AuAl2 in Fm-3m, He trapped at a vacancy of Au, He next to 8 Al and 5 Au by r2SCAN+rVV10 on rescaled r2SCAN geometries (remark: not checked against measurements; a site further from the vacancy may bind it more) => interstitial He–vacancy binding energy without zero-point correction (positive = attractive) -0.09 eV, E<sub>b</sub>(He–vacancy) for interstitial He (positive = bound, incl. r²SCAN ZPE) -0.09 eV